{"compound": "BaPdSeS", "space_group": "P2₁/m, #11", "method": "AM05", "BaPdS₂–BaPdSe₂ mixing energy (Cmcm endmembers as reference) [meV atom⁻¹]": 3.767}